Simulation summary

crystal; symmetry; case; method; remark; result
α-quartz SiO2(0001) with 9.7 geminal silanols per nm²; -; recoil ejection of O from the surface, kick along the outward normal to the O atom, which has 2 O-Si bonds to the surface and lies 1.51 Å below the highest atom, 1.44 nm² cell at 0 K, one trajectory after a recoil of 12.93 eV; r2SCAN molecular dynamics; -; "m(O) within the atomic spheres at t = 58.15 fs 1.44 Bohr magnetons; m(O) within the atomic spheres at t = 74.65 fs 1.56 Bohr magnetons; m(O) within the atomic spheres at t = 92.65 fs 1.56 Bohr magnetons"
single Ta atom on Se-deficient freestanding monolayer 1T-HfSe2, with a closest pair of Se atoms removed from the top and bottom surfaces; -; -; RPBE on r2SCAN+rVV10 geometries; "the same calculation in r2SCAN+rVV10 missed its lab check; the empty opening is metastable"; "maximum binding energy over all sites, relative to the free atom (positive = bound) 5.00 eV; energy at the top of the pass-through barrier, relative to the atom far from the sheet -3.61 eV; relative energy of the deepest site (zero: adatom on pristine sheet) -0.61 eV; energy at the top of the pass-through path measured from the adatom state on the pristine monolayer 0.77 eV"
MoOCl4* → MoCl4* + O* on Mo(321) already carrying 10.8 × 10¹⁴ H adatoms/cm²; -; 1.11 nm² cell; rev-vdW-DF2; "this method missed its lab check on clean surfaces' barriers; the barrier may be too high, as the path starts above the reactants' lowest state; the layer rearranges into a higher form than its reference, and a lower one may exist; the clean surface's value is doubtful; further bonds break past the saddle"; change in transition-state energy from the clean surface, with both energies relative to the gas 1.76 eV
gaseous SnCl3(OH); -; name: trichloro(hydroxo)tin; ωB97M-V//ωB97X-D3(BJ); -; "Cl 3p component of the MO emptied upon vertical ionization 98 %; rms radius of the orbital vacated by ionization without geometry relaxation 2.2 angstrom"
CoCl2(10-14) slab; -; reaction Co* + 2 Cl* + Hacac(g) → Co vacancy + CoCl(acac)(g) + HCl(g) at a top Co atom (originally bonded to 5 Cl), 1.49 nm² cell; ωB97M-V//r2SCAN+rVV10; r2SCAN+rVV10 missed its lab check on which materials etch; overall reaction energy, normalised to the number of atoms removed 2.76 eV
interstitial B at the Σ9 (221)[1-10] symmetric tilt grain boundary in fluorite CoSi2; -; 2.36 solute atoms per nm²; r2SCAN; the solute changed the boundary's structure; "minimum B-Co distance 1.86 angstrom; minimum B-Si distance 2.13 angstrom; net Bader charge of the B solute atom -0.50 e; additional expansion perpendicular to the boundary plane vs. the clean boundary 0.12 angstrom"
CCF2* → CCF* + F* on Ir(111); -; -; harmonic transition-state theory on r2SCAN+rVV10//rev-vdW-DF2; the same calculation in rev-vdW-DF2 missed its lab check on barriers; "log₁₀ of the forward rate constant kf (s⁻¹) at 200 °C 3.7; log₁₀ of the forward rate constant kf (s⁻¹) at 300 °C 5.3; log₁₀ of the forward rate constant kf (s⁻¹) at 400 °C 6.5; log10 of the backward rate constant in site⁻¹ s⁻¹ at 300 °C and unit coverages 10.6"
gaseous SnH3(OiPr); -; -; PBE0-D3(BJ); -; "shortest Sn-H distance, centre to ligand 1.701 angstrom; r_max(Sn–H), central atom to ligand 1.712 angstrom; Sn-L bond length (L bound through O) 1.970 angstrom; central Sn atomic charge from intrinsic atomic orbitals 0.93 e; central-atom Sn charge from Bader charge analysis 1.67 e"
gas-phase ion-pair formation e⁻ + AsH2(NHtBu) → AsH(NHtBu)⁺ + H⁻ + e⁻; -; -; B2GP-PLYP-D3(BJ)//ωB97X-D3(BJ); not checked against measurements; 0 K thermochemical threshold energy 8.89 eV
carbon; No. 227; 1/2[1-10](111) slip, in the shuffle set, with 2×10²⁰ free electrons per cm³; r2SCAN; not checked against measurements; "unstable SFE with both in-plane and out-of-plane relaxation 8655 mJ/m²; u_max/u_slip on the γ-line, relaxed both normal to the plane and sideways 0.5"
TaSi2; P6222; interstitial B; RPBE; not checked against measurements; "defect formation energy relative to the lowest-energy B site at the Ta-rich limit where a native defect becomes spontaneous 1.30 eV; defect formation energy relative to the lowest-energy B site at the Si-rich limit where a native defect becomes spontaneous 0.00 eV; relative formation energy of B (most stable site = 0) at chemical potentials midway between the two limits 0.36 eV"
gas-phase reaction CoCp(CO) + Si(OH)(CH3)(OSiH3)2 → CoH(OSi(CH3)(OSiH3)2)Cp(CO); -; "second reactant: a molecular model of a silanol beside a methyl; surface modeled: a low-k organosilicate"; ωB97X-D3(BJ); -; Hirshfeld charge on Co in the product 0.13 e
intermediate of the gas-phase oxidative addition Rh(acac) + H2 → RhH2(acac); -; "triplet, with both the old and the new bonds; acac: acetylacetonate"; PBE0-D3(BJ)//ωB97X-D3(BJ); "not checked against measurements; a ground state's spin is unsure"; enthalpy change from the free reactants at 298 K -83.7 kJ mol⁻¹
isolated Cu⁰–Bi⁰ atom pair; -; lowest electronic state found, head-on collision, by centre-of-mass energy; scalar-relativistic LDA; "not checked against measurements; lacks spin-orbit coupling, which matters here"; "minimum interatomic separation R_min in a collision at 1 eV 1.842 angstrom; minimum interatomic separation R_min in a collision at 3 eV 1.761 angstrom; minimum interatomic separation R_min in a collision at 10 eV 1.601 angstrom; minimum interatomic separation R_min in a collision at 30 eV 1.397 angstrom; minimum interatomic separation R_min in a collision at 100 eV 1.144 angstrom"
amorphous InGaZnO4 (cooled at 270 K/ps); -; "Zn atom (bonded to 4 O; 2.85 Å from the defect) at an O vacancy holding one H (charge +1; as H on metal; the missing O was bonded to 2 In and 1 Ga; nearest metals Ga at 1.9 Å, In at 2.3 Å, In at 2.6 Å, Zn at 2.8 Å and In at 3.1 Å)"; r2SCAN; "not checked against measurements; a learned potential made the glass; without the cell's charged background, about 0.2 eV higher per unit of positive charge; with the core hole its sign may differ"; "initial-state Zn 1s binding energy relative to the average for zinc in the defect-free film 0.19 eV; change in the atom's initial-state Zn 1s binding energy on introducing the defect 0.12 eV"
GaN(0001) with 0.75 ML NH2 and 0.25 ML NH3 on the top-layer Ga atoms; -; band of the less bonded N-H stretch of hydrogen-bonded NH2 bonded to Ga (3 modes per cell), 1.0 nm² cell; PBEsol; the slab has an unscreened polarization field; average length of the stretching bonds 1.029 angstrom
rock-salt Ga0.75Sc0.25N doped with 16.7 at.% Al (cation basis); -; stress-free, one quasi-random Ga28Sc12Al8N48 cell; r2SCAN+rVV10; the same calculation in HSE06 missed its lab check; computed VBM–CBM gap (counting any defect levels) 2.31 eV
zinc-blende InP; F-43m; Co on In's site, charge -1, 3 unpaired electrons, no free-carrier scattering, 1e20 defects/cm³; HSE06 (partly with r2SCAN force constants) + T-matrix and Boltzmann transport; "the same calculation in r2SCAN missed its lab check on dopants that give free carriers; the defect's scattering is probably a little low; leaves out scattering by the defect's spin or reorientation"; lattice thermal conductivity κL at 300 K including only the force-constant perturbation of the defect 54.7 W m⁻¹ K⁻¹
silicon; -; defect pair of a single vacancy and a substitutional Zn atom, in its lowest form at each charge; DD-r2SCAN; the spin is unsure; "relaxation volume in charge state -2 with the Fermi level at the valence band maximum -10.2 Å^3; defect relaxation volume in charge state -2 at EF = E_CBM -4.8 Å^3; dE_f/dε_∥ ((001) biaxial strain, tension positive, charge state -2, EF = E_VBM) 80 meV/%; lowest slope of formation energy vs. tensile strain among defect orientations, uniaxial stress along [110], charge -2, Fermi level at the valence band maximum 12 meV/%; formation energy change per unit tensile strain under [110] uniaxial stress, highest value over orientations, q = -2, EF at the valence band maximum 63 meV/%"
Pt3Bi2Se2; I213; r2SCAN structure; PBEsol + Boltzmann transport with a constant mean free path; not checked against measurements; "[ρ(B) − ρ(0)]/ρ(0) (orbital, B ⊥ J, mean of three axes, Bλ = 100 T nm) 1.2 %; [ρ(B) − ρ(0)]/ρ(0) (orbital, B ⊥ J, mean of three axes, Bλ = 1000 T nm) 55 %; orbital Δρ∥/ρ0 averaged over three axes at Bℓ = 100 T·nm 0.61 %; orbital Δρ∥/ρ0 averaged over three axes at Bℓ = 1000 T·nm 19 %"
elementary step CF3C(O)2CC(CF3)O* + * → CC(CF3)O* + CF3C(O)O* on Rh(211); -; -; optB88-vdW//rev-vdW-DF2; the same calculation in rev-vdW-DF2 missed its lab check; Ea from the adsorbed reactant 0.29 eV
sapphire (alumina); -; W interstitial, charge +1, spin 1/2, about Ci symmetry, nucleus: O with 4 Al at 1.87 to 2.20 Å and 1 W at 2.13 Å, 2.13 Å from the atom with the most spin, mean of 2 alike; HSE06; -; "isotropic hyperfine parameter a for ¹⁷O 1.89 MHz; oxygen-17 anisotropic hyperfine constant b, defined by A∥ = a + 2b -4.23 MHz; quadrupolar coupling constant χ of oxygen-17 1.83 MHz; η_EFG 0.85; net spin within the atom's Voronoi cell 0.039 electrons; site-projected net spin of p character (PAW sphere) 0.009 electrons"
gaseous chlorodiethylaluminium (AlEt2Cl); -; Al atom (bonded to 2 C and Cl), isolated molecule; HSE06 ΔSCF on r2SCAN+rVV10 geometries; "its lab check passed, but lacked some of these elements; its calibration, in a metal, may not carry over"; Al 2p3/2 photoelectron peak position on a vacuum-referenced binding-energy scale calibrated with one experimental line 80.09 eV
gas-phase reaction Ti(NH2)2(NMe2)2 → Ti(NH2)(NMe2)2 + NH2; -; -; r2SCAN-D4//PBE0-D3(BJ); not checked against measurements; bond-breaking enthalpy at 298 K 367.8 kJ mol⁻¹